crystal; space group; method; result
Hf5Al2C3; R-3m; r2SCAN, for its lowest face; "surface energy γ 2.02 J m-2; work function 3.79 eV"
Sc5SbTe5; Cm, No. 8; r2SCAN, for its lowest face; "surface energy γ 0.62 J m-2; work function 3.97 eV"
Sc7SbS5; Cmcm; r2SCAN+rVV10, for its lowest face; "surface energy γ 0.90 J m-2; work function 3.13 eV"
PdMg2Sr; Cmcm, No. 63; r2SCAN, for its lowest face; "surface energy γ 0.61 J m-2; work function 2.48 eV"
Y2S; P4/nmm; r2SCAN, for its lowest face; "surface energy γ 0.66 J m-2; work function 2.96 eV"
MnCoGa; I4mm; r2SCAN, for its lowest face; "surface energy γ 1.53 J m-2; work function 3.82 eV"
Ni6InTe2; I4mm; r2SCAN+rVV10, for its lowest face; "surface energy γ 0.55 J m-2; work function 4.48 eV"
CaGe2O5; P-1, No. 2; r2SCAN, for its lowest face; "surface energy γ 0.68 J m-2; E_vac − E_VBM for this surface 6.89 eV"